DFT results

| crystal | case | functional | remark | apparent barrier (transition state vs. separated reactants) [eV] |
|---|---|---|---|---|
| methylated amorphous SiO2 with 2.8 Si-CH3/nm² and 1.4 OH/nm² (model of SiOCH) | reaction O-H* + Mo(C6H6)2 → O-Mo(C6H6)(C6H6·H)*, 1.45 nm² surface unit cell | optB88-vdW//r2SCAN+rVV10 | r2SCAN+rVV10 missed its lab check on barriers; a lower path may exist; a structure isn't fully relaxed; one patch of a glass that a learned potential made; the slab may have a lower form | 0.47 |